r2SCAN+rVV10//rev-vdW-DF2 predicts that the reaction Ir(EtCp)(cod)* → Ir(cyclo[C(CHCH3)CHCHCHCH])(cod)* + H* on Ir(111) precovered with 3.7 NH per nm² (1.61 nm² cell, cod: 1,5-cyclooctadiene) (remark: the same calculation in rev-vdW-DF2 missed its lab check on clean surfaces' barriers; the search may have missed a lower arrangement of the layer) has an activation energy from the adsorbed reactant of 0.85 eV.

RPBE//rev-vdW-DF2 predicts that Cl atom transfer from adsorbed Al(CH₃)₂BrCl to the Al-terminated Al₃Ti(110) surface, leaving Al(CH₃)₂Br* (remark: the path may rise further; only an estimate, as no saddle converged; further bonds break past the saddle) has an activation energy from the adsorbed reactant of 0.69 eV.

optB88-vdW//rev-vdW-DF2 gives the reaction AlH2(dmap)* → AlH(dmap)* + H* on Al/Ni-terminated NiAl(110) (dmap: 1-dimethylamino-2-propoxide) (remark: the same calculation in rev-vdW-DF2 missed its lab check) an activation energy from the adsorbed reactant of 0.18 eV and a transition-state energy relative to the gas-phase reactant of -1.99 eV.

optB88-vdW//rev-vdW-DF2 predicts that the reaction Ru(dmbd)(CO)3* → Ru(CO)3* + dmbd* on Al-terminated RuAl(100) (dmbd: 2,3-dimethylbutadiene) (remark: the same calculation in rev-vdW-DF2 missed its lab check; DFT didn't follow the whole path) has an activation energy from the adsorbed reactant of 0.38 eV and a transition-state energy relative to the gas-phase reactant of -1.06 eV.

r2SCAN+rVV10//rev-vdW-DF2 gives Ir(CH₂CHCH₂)(CO)₃* dissociation to Ir(CH₂CHCH)(CO)₃* + H* on the IrAl(110) surface exposing both Al and Ir (remark: the same calculation in rev-vdW-DF2 missed its lab check) an activation energy from the adsorbed reactant of 0.68 eV and a transition-state energy relative to the gas-phase reactant of -3.38 eV.

optB88-vdW//rev-vdW-DF2 predicts that CH₃N(C)CH₂CH₂N(C)CH₃* dissociation to CH₃N(C)CH₂CH₂N(C)CH₂* + H* on the CoAl(110) surface exposing both Al and Co (remark: the same calculation in rev-vdW-DF2 missed its lab check) has an activation energy from the adsorbed reactant of 1.40 eV.

rev-vdW-DF2 predicts that H atom transfer from adsorbed CH₂C to the Al-terminated θ-CuAl₂(001) surface, leaving CHC* (remark: this method missed its lab check) has an activation energy from the adsorbed reactant of 1.43 eV.

RPBE//rev-vdW-DF2 predicts that CH₃C(C)O* dissociation to CH₂C(C)O* + H* at the (110) surface of molybdenum has an activation energy from the adsorbed reactant of 0.74 eV.

optB88-vdW//rev-vdW-DF2 predicts that OCHNCHO* dissociation to CHNCHO* + O* at the (111) surface of copper (remark: the same calculation in rev-vdW-DF2 missed its lab check) has an activation energy from the adsorbed reactant of 2.31 eV.

RPBE//rev-vdW-DF2 gives CH₃C(O)₂CHC(CH)O* dissociation to CH₃C(O)₂CC(CH)O* + H* at the (10-15) surface of ruthenium an activation energy from the adsorbed reactant of 0.71 eV.

rev-vdW-DF2 gives the reaction Co(iPr-amd)2* → Co(CH3CH(CH3)NC(CH2)NCH(CH3)CH3)(iPr-amd)* + H* on Si-terminated CoSi2(111) precovered with 5.4 Cl per nm² (1.49 nm² cell, iPr-amd: N,N'-diisopropylacetamidinate) (remark: this method missed its lab check on clean surfaces' barriers; includes a transfer of charge that depends on the cell, and is probably overstated) an activation energy from the adsorbed reactant of 1.42 eV.

rev-vdW-DF2 predicts that SiClF₃* → SiClF₂* + F* on the Si-terminated tetragonal MoSi₂(112) surface (remark: this method missed its lab check; only an estimate, as no saddle converged) has an activation energy from the adsorbed reactant of 0.75 eV and a transition-state energy relative to the gas-phase reactant of 0.47 eV.